{"formula": "La8Ge3AsTe4", "sg": "R-3m", "xc": "r2SCAN+rVV10", "avg. Bader vol. (La) [Å^3]": 24.2, "avg. Bader vol. (Ge) [Å^3]": 37.6, "avg. Bader vol. (As) [Å^3]": 36.7, "avg. Bader vol. (Te) [Å^3]": 43.3}
{"formula": "La2Au2SnSi", "sg": "P3m1", "xc": "r²SCAN", "electronic density of states N(EF) with SO coupling [per eV per atom]": 0.32}
{"formula": "Au17La2", "sg": "R-3m", "xc": "r²SCAN", "number of electrons in occupied 5d states per La atom": 1.9, "mean energy of the filled lanthanum 5d states measured from the Fermi level [eV]": -3.47, "number of electrons in occupied 4f states per La atom": 0.2, "mean energy of the filled lanthanum 4f states measured from the Fermi level [eV]": -2.58, "number of electrons in occupied 5d states per Au atom": 9.7, "mean energy of the filled gold 5d states measured from the Fermi level [eV]": -4.49}
{"formula": "PdTl2F4", "sg": "I4/mmm", "xc": "r2SCAN shifted to the HSE06 gap", "photon energy hν at the 1 per micron onset of direct absorption [eV]": 3.51, "calculated absorption onset energy minus bandgap [eV]": 0.19, "photon energy hν at the 10 per micron onset of direct absorption [eV]": 3.54, "direct optical absorption coefficient α at λ = 589 nm [per μm]": 0.00, "photovoltaic efficiency limit of a 0.5 μm film from direct optical transitions [%]": 1.1}
{"formula": "RhCoCr2", "sg": "Pmmm", "xc": "r²SCAN", "volume [Å^3/atom]": 13}
{"formula": "V3As2", "sg": "P4/m", "xc": "r²SCAN", "bare Drude plasma energy [eV]": 1.63, "minimum Drude plasma frequency over polarization directions [eV]": 1.45, "lowest plasmon energy [eV]": 21.42, "solar absorptance αs (opaque) [%]": 49, "luminous transmittance of a 10 nm thick film [%]": 25, "width of the hyperbolic frequency range [eV]": 0.00}
{"formula": "AlBiO3", "sg": "Pcca", "xc": "r²SCAN", "stiffness matrix element C44 [GPa]": 61.7, "stiffness matrix element C55 [GPa]": 39.6, "stiffness matrix element C66 [GPa]": 71.6}
{"formula": "ScNb3C4", "sg": "Cmmm", "xc": "r²SCAN", "incompressibility [GPa]": 276}
{"formula": "MnLi4SbO6", "sg": "C2", "xc": "r2SCAN+U", "calculated minimum direct band gap [eV]": 1.41, "calculated band gap with SOC [eV]": 1.33}
{"formula": "CdCa2O2Cl2", "sg": "C2/m", "xc": "r²SCAN", "volume [Å^3/atom]": 20}
{"formula": "Sr2CsAtO6", "sg": "R3", "xc": "r²SCAN", "volume [Å^3/atom]": 19}
{"formula": "CsKBi2O4", "sg": "C2", "xc": "r²SCAN", "volume [Å^3/atom]": 22}